Within r²SCAN, Ho1 Na1 O4 Si1 (Pnma) is found to have a mean electron effective mass of 0.51 electron masses.
Bi5 Fe2 O12 (C2/m) was studied in r²SCAN+U, where its bulk modulus equals 132 GPa.
Mo1 O6 Sr2 Ta1 (I4/m) was studied in r²SCAN+U shifted to the HSE06 gap, where its refractive index at long wavelengths equals 2.26, its electronic permittivity equals 5.11, its refractive index at 589 nm equals 2.42, its birefringence at long wavelengths equals 0.057, its birefringence at 589 nm equals 0.095 and its onset of direct absorption at 1 per μm equals 2.93 eV.
Ca2 I1 P1 (R-3m) was studied in r²SCAN+rVV10, where its elastic constant (C11) equals 81.0 GPa, its elastic constant (C12) equals 21.6 GPa, its elastic constant (C13) equals 20.5 GPa, its elastic constant (C33) equals 60.7 GPa, its elastic constant (C44) equals 22.4 GPa and its elastic constant (C14) equals 3.8 GPa.
C2 Ru1 U2 (I4/mmm) was studied in r²SCAN, where its band centre from the Fermi level (filled shells, C 2p) equals -2.89 eV.
Within r²SCAN+rVV10, Cl7 In4 Sc1 (C2/m) is found to have an electron density of states mass of 6.3 m_e, an effective density of conduction states at 300 K of 3.9e+20 per cm³, a distance to the next conduction band of 0.00 eV, a hole mass of 2.3 m_e, a hole density of states mass of 7.1 m_e and an effective density of valence states at 300 K of 4.7e+20 per cm³.
Within r²SCAN+SOC, LaBi2O4Br (P4/mmm) is found to have a valence spin splitting of 0.00 meV, a valence spin splitting coefficient α of 0.00 eV Å, a conduction spin splitting of 0.00 meV and a conduction spin splitting coefficient α of 0.00 eV Å.
Within r²SCAN, P1 Se3 Zr3 (P21/m) is found to have a states at the Fermi level of 0.36 per eV per atom.